Simulation summary

## cubic HgI (mercurous iodide) (#216), at 0.5 GPa
PBEsol results
DOS within ~0.2 eV of E_F: 0.785 states/eV per atom
Fermi velocity averaged over the Fermi surface: 3.759 10⁵ m/s

## tetragonal AuRh8 (#139), -3% biaxial strain in the (001) plane
PBEsol results
DOS within ~0.2 eV of E_F: 1.512 states/eV per atom
E_strained − E_unstrained: 35.90 meV atom⁻¹
average in-plane stress (tensile positive): -14.51 GPa

## Y3Ir (Cmcm), at 6 GPa
PBEsol results
DOS within ~0.2 eV of E_F: 1.088 states/eV per atom

## monoclinic Ir3Ag2Co2 (#8), +1.6% biaxial strain in the (001) plane, other dimensions held
HISS results
DOS within ~0.2 eV of E_F: 0.266 states/eV per atom
spin polarisation near the Fermi level: 17.61 %
highest spin moment of any atom: 2.335 Bohr magnetons

## Au2SnSb (P4/mmm)
HSE06 results
DOS within ~0.2 eV of E_F: 0.379 states/eV per atom
Fermi velocity averaged over the Fermi surface: 12.55 10⁵ m/s

## hexagonal Sn2Cr (#180), +1.5% biaxial strain in the (0001) plane
r2SCAN+SOC results
DOS within ~0.2 eV of E_F: 0.635 states/eV per atom
highest spin moment of any atom: 3.485 Bohr magnetons
largest magnitude of the atomic orbital moment μ_L: 0.018 Bohr magnetons

## rhombohedral AlZnRh4Sc2 (#166), on the lattice of Sc2Rh4ZnSn
rev-vdW-DF2 results
DOS within ~0.2 eV of E_F: 0.343 states/eV per atom

## rock-salt cobalt(II) oxide (#225), +1.6% biaxial strain in the (110) plane
LAK results
remark: not the ground state
DOS within ~0.2 eV of E_F: 1.600 states/eV per atom
Fermi velocity averaged over the Fermi surface: 1.015 10⁵ m/s
spin polarisation near the Fermi level: -99.74 %
highest spin moment of any atom: 2.701 Bohr magnetons
lab value: unstrained CoO (NaCl type, Fm-3m): ordered moment = 3.8 μB (for Co, extrapolated to 0 K)

## hexagonal Co5Lu (#191)
PBEsol results
DOS within ~0.2 eV of E_F: 1.551 states/eV per atom
spin polarisation near the Fermi level: -76.32 %
highest spin moment of any atom: 1.477 Bohr magnetons

## tetragonal Zn4Au4Ge (#139), on the lattice of Au4Ag4Ge
PBEsol results
DOS within ~0.2 eV of E_F: 0.286 states/eV per atom
elastic modulus C11: 70.77 GPa
elastic modulus C12: 108.1 GPa
elastic modulus C13: 77.13 GPa
elastic modulus C33: 98.03 GPa
elastic modulus C44: 0.44 GPa

## tetragonal MnNb2 (#139)
OFR2 results
DOS within ~0.2 eV of E_F: 0.512 states/eV per atom
Fermi velocity averaged over the Fermi surface: 5.771 10⁵ m/s

## monoclinic Zr3KO6 (#8)
r2SCAN results
DOS within ~0.2 eV of E_F: 0.455 states/eV per atom

## hexagonal CuNiNa2As2 (#187)
r2SCAN results
DOS within ~0.2 eV of E_F: 0.599 states/eV per atom

## monoclinic Au6PdCr (#12)
r2SCAN results
DOS within ~0.2 eV of E_F: 0.350 states/eV per atom
spin polarisation near the Fermi level: 3.22 %

## tetragonal Ga2AgSc2 (#127)
r2SCAN results
DOS within ~0.2 eV of E_F: 0.597 states/eV per atom
Hill-averaged shear modulus G_H: 55.78 GPa
Hill-averaged Young's modulus: 138.6 GPa
elastic modulus C11: 160.0 GPa
elastic modulus C12: 47.02 GPa
elastic modulus C13: 67.76 GPa

## tetragonal Al2PdIr2MnTi2 (#115)
TM results
DOS within ~0.2 eV of E_F: 0.313 states/eV per atom

## CaMg3La2Ni4 (C222), on the lattice of CaMg3La2Pt4
HISS results
DOS within ~0.2 eV of E_F: 0.496 states/eV per atom

## tetragonal Ru3WNbTi (#99)
PBEsol results
DOS within ~0.2 eV of E_F: 0.894 states/eV per atom

## orthorhombic PdFe5Pt2 (#44)
PBEsol results
DOS within ~0.2 eV of E_F: 1.016 states/eV per atom
spin polarisation near the Fermi level: -65.85 %
highest spin moment of any atom: 2.792 Bohr magnetons

## tetragonal AlSnFe (#107)
PBEsol results
DOS within ~0.2 eV of E_F: 0.214 states/eV per atom
Fermi velocity averaged over the Fermi surface: 5.428 10⁵ m/s
spin polarisation near the Fermi level: 75.67 %
highest spin moment of any atom: 1.169 Bohr magnetons
MCA energy (positive for easy-axis anisotropy): 0.030 meV atom⁻¹
K_u: 0.316 MJ/m³

## hexagonal Zn3Pt2Ce (#191)
rMS-RPBEl results
DOS within ~0.2 eV of E_F: 1.092 states/eV per atom
spin polarisation near the Fermi level: 59.32 %
highest spin moment of any atom: 0.677 Bohr magnetons

## ScSnN (P-6m2), at 10 GPa
WC results
DOS within ~0.2 eV of E_F: 0.223 states/eV per atom

## Pd5Pt (P-62m)
r2SCAN+SOC results
DOS within ~0.2 eV of E_F: 1.964 states/eV per atom

## orthorhombic PbSiC2 (#25), on the lattice of SnSiC2
optB88-vdW results
DOS within ~0.2 eV of E_F: 0.298 states/eV per atom

## CuAg5 (Cmmm), +1.5% biaxial strain in the (001) plane
LDA results
remark: doubtful: the k-mesh, or the interpolation on it, may be too coarse
DOS within ~0.2 eV of E_F: 0.279 states/eV per atom

## tetragonal PdRh4La2As3 (#115)
PBEsol results
DOS within ~0.2 eV of E_F: 0.576 states/eV per atom

## Ta2Cd (I4/mmm)
PBEsol results
DOS within ~0.2 eV of E_F: 1.117 states/eV per atom
Fermi velocity averaged over the Fermi surface: 3.142 10⁵ m/s
elastic modulus C11: 185.7 GPa
elastic modulus C12: 195.0 GPa
elastic modulus C13: 116.7 GPa
elastic modulus C33: 181.6 GPa

## rhombohedral CrAs2Se6 (#146)
TM results
DOS within ~0.2 eV of E_F: 0.598 states/eV per atom
highest spin moment of any atom: 2.705 Bohr magnetons

## tetragonal PbAl8 (#139), on the lattice of Al8Ge
HSE06 results
DOS within ~0.2 eV of E_F: 0.358 states/eV per atom

## trigonal NiCo2TiSi5 (#156), +1.6% uniaxial strain along [11-20]
M11-L results
DOS within ~0.2 eV of E_F: 0.380 states/eV per atom

## ScCo3B2 (P6/mmm), +0.75% shear strain between [11-20] and [0001]
r2SCAN results
DOS within ~0.2 eV of E_F: 0.505 states/eV per atom
E_strained − E_unstrained: 0.287 meV atom⁻¹
shear stress component: 1.223 GPa

## tetragonal ordered In0.5Ga0.5Sb (#123), +2% uniaxial strain along [110]
PBEsol results
DOS within ~0.2 eV of E_F: 0.574 states/eV per atom
Fermi velocity averaged over the Fermi surface: 8.711 10⁵ m/s